| Compound | Symmetry | Functional | Net spin moment (with spin-orbit coupling) [μB per formula unit] |
|---|---|---|---|
| cubic Sc12Ni6Sn | Im-3, No. 204 | DFT (r2SCAN) | 1.47 |